Calculated properties

Calculations on Hg2BeSSe2 (No. 36) with PET-MAD-S 1.6 (machine-learned potential) (remark: without LO-TO splitting) yield a highest phonon wavenumber at q = 0 (without LO–TO splitting) of 534 cm-1.
With DFT-PBEsol, we obtain for TiGe (No. 194) (remark: without LO-TO splitting) a highest phonon wavenumber at q = 0 (without LO–TO splitting) of 332 cm-1.
Calculations on Ga2AlPAs2 (P3m1) with GFN1-xTB (tight binding) (remark: without LO-TO splitting) yield a highest phonon wavenumber at q = 0 (without LO–TO splitting) of 361 cm-1.
Calculations on Ag2ZnSiSTe3 (Cm) with PET-MAD-S 1.6 (machine-learned potential) (remark: without LO-TO splitting) yield a highest phonon wavenumber at q = 0 (without LO–TO splitting) of 429 cm-1.